Calculated properties

Sc$_6$TeO$_{12}$ in R$\bar{3}$, no. 148, scandium-site titanium, 1 out of 12
functional: r2SCAN+rVV10
remark: doubtful: the cell isn't fully relaxed
substitutional energy: 2.1 eV

AgAl4 in I4/mmm, Pd substituting for Ag, 1 in 5
functional: PBEsol
substitutional energy: -1.5 eV

ZnAu$_2$Pd$_9$ in P4/mmm, no. 123, palladium-site platinum (site 2 of 4), 1 out of 36
functional: r2SCAN+D3(BJ)-ATM
remark: doubtful: it includes the strain energy of another functional's geometry
substitutional energy: 0.1 eV

ordered Ta$_{0.5}$Nb$_{0.5}$P in Pc, no. 7, phosphorus-site silicon (next to 1 Nb and 5 Ta), 1 out of 16
functional: PBEsol
substitutional energy: 1.7 eV